Calculated properties

HfCrRuAl (No. 216), (110) slab, 6.6 Å film | DFT-r2SCAN | magnetic moment per atom: 0.82 Bohr magnetons per atom
TiIr2RhAl4 (No. 166), (11-20) slab, 10.7 Å film | HISS (remark: not the ground state) | magnetic moment per atom: 0.13 Bohr magnetons per atom